{"compound": "SiF2(CH3)2* → SiF(CH3)2* + F* on Ru(0001)", "method": "r²SCAN+rVV10//rev-vdW-DF2", "remark": "the same calculation in rev-vdW-DF2 missed its lab check; DFT didn't follow the whole path", "activation energy from the adsorbed reactant [eV]": 0.72, "ETS relative to the gas-phase reactant [eV]": 0.15}
{"compound": "bond-breaking step that turns adsorbed CH3CH into adsorbed CH2CH plus hydrogen adatom on Al/Co-terminated CoAl(110)", "method": "RPBE//rev-vdW-DF2", "activation energy from the adsorbed reactant [eV]": 0.46}
{"compound": "bond cleavage in MoO2Cl2* yielding MoOCl2* and O* on the Mo/N-terminated (001) facet of β-phase Mo2N", "method": "RPBE//rev-vdW-DF2", "remark": "it probably has a faster way to split", "activation energy from the adsorbed reactant [eV]": 1.66, "ETS relative to the gas-phase reactant [eV]": -1.93}
{"compound": "reaction Al(MeCp)* → Al* + (MeCp)* on Al/Sc-terminated Al3Sc(111)", "method": "r²SCAN+rVV10//rev-vdW-DF2", "remark": "the same calculation in rev-vdW-DF2 missed its lab check; DFT didn't follow the whole path", "activation energy from the adsorbed reactant [eV]": 0.46, "ETS relative to the gas-phase reactant [eV]": -1.79}
{"compound": "RhO(CH2CHCHCH2)* dissociation into RhO* and CH2CHCHCH2* on Rh(211)", "method": "rev-vdW-DF2", "remark": "this method missed its lab check", "activation energy from the adsorbed reactant [eV]": 0.33}
{"compound": "*Co(CH2CHCH2)(CO) → *Co(CH2CHCH2) + *CO on the Si-terminated (111) facet of CoSi2", "method": "optB88-vdW//rev-vdW-DF2", "remark": "the same calculation in rev-vdW-DF2 missed its lab check", "activation energy from the adsorbed reactant [eV]": 0.42}
{"compound": "the reaction Rh(C2H5)F* → Rh(C2H5)* + F* on Al/Rh-terminated RhAl(110)", "method": "optB88-vdW//rev-vdW-DF2", "remark": "the same calculation in rev-vdW-DF2 missed its lab check", "activation energy from the adsorbed reactant [eV]": 0.19}
{"compound": "reaction cyclo[C(CH3)CH2CHCHCHCH]* → PhMe* + H* on Mo(110)", "method": "optB88-vdW//rev-vdW-DF2", "remark": "the same calculation in rev-vdW-DF2 missed its lab check", "activation energy from the adsorbed reactant [eV]": 0.11}
{"compound": "SiH3F* → SiH3* + F* on the Si-terminated (10-11) surface of hexagonal MoSi2", "method": "RPBE//rev-vdW-DF2", "remark": "the reactant is unbound in this method, so this means little", "activation energy from the adsorbed reactant [eV]": 0.98}
{"compound": "bond-breaking step that turns adsorbed HfHNCl into adsorbed HfHN plus chlorine adatom on Hf/N-terminated HfN(100)", "method": "r²SCAN+rVV10//rev-vdW-DF2", "remark": "the same calculation in rev-vdW-DF2 missed its lab check; the program warned about an electronic state", "activation energy from the adsorbed reactant [eV]": 0.82}
{"compound": "*CH3OH → *CH3O + *H on Mo5Si3(110) (Si-terminated)", "method": "r²SCAN+rVV10//rev-vdW-DF2", "remark": "the same calculation in rev-vdW-DF2 missed its lab check", "activation energy from the adsorbed reactant [eV]": 0.49, "ETS relative to the gas-phase reactant [eV]": -0.28}
{"compound": "the reaction BF3* → BF2* + F* on Ir(111)", "method": "rev-vdW-DF2", "remark": "this method missed its lab check; the top lies below the separated reactants or products", "activation energy from the adsorbed reactant [eV]": 0.81, "ETS relative to the gas-phase reactant [eV]": 0.61}